## In2GaAs3 in P63mc, -0.5% biaxial strain in the (0001) plane
LDA results
energy relative to the unstrained cell: 0.541 meV/atom
mean in-plane stress, positive in tension: -0.676 GPa